Simulation summary

crystal  case  method  remark  ¹⁷O C_Q [MHz]
amorphous InGaZnO$_4$ with a low mass density of 4.75 g cm⁻³  O atom (bonded to 1 In, 1 Ga and 1 Zn; 3.71 Å from the defect) at an O vacancy (charge +2; the missing O was bonded to 2 In and 1 Ga; nearest metals Ga at 1.7 Å, In at 2.5 Å, In at 2.7 Å, Zn at 3.1 Å and In at 3.4 Å)  LAK on r²SCAN geometries  such values missed their lab check; a learned potential made the glass  5.72